Calculated properties

In2Al5As7 (space group Cm, no. 8), neutral In-on-As antisite (site 7 of 7), 42-atom cell by r2SCAN+D4 -> total magnetic moment per cell 2 μB, largest atomic spin magnetic moment 0.242 μB